First-principles data

[r2SCAN+rVV10] single-silanol-terminated (101) surface of α-cristobalite SiO2 with a hydroxyl density of 4.9 nm⁻², etch step (*NH)SiF2(CH3) + H2O(g) → *NH2 + SiF2(CH3)(OH)(g) (H2O breaking the last Si-N back bond), 1.63 nm² supercell (remark: not checked against measurements): adsorption energy before reaction (negative if bound) = -0.65 eV, reaction energy (from the separated reactants to the separated products) = -0.22 eV, reaction energy (from the separated reactants to the adsorbed products, before desorption) = -0.68 eV, desorption energy of the gaseous product = 0.46 eV